Q: What does r2SCAN+rVV10 give for monoclinic RbK2Tl3Cl6 (C2/m, No. 12)?
A: The bulk over shear modulus is 2.66, the longitudinal sound speed is 2.79 km/s, the transverse sound speed is 1.40 km/s, the mean sound speed is 1.57 km/s, the Debye temperature is 147 K and the minimum lattice thermal conductivity is 0.31 W/(m K).

Task: estimate the DFT (r2SCAN) result for ZnBeS$_{2}$ (P-4m2).
Answer: bulk over shear modulus 1.79, longitudinal sound speed 6.69 km/s, transverse sound speed 3.79 km/s, mean sound speed 4.21 km/s, Debye temperature 489 K and minimum lattice thermal conductivity 1.2 W/(m K)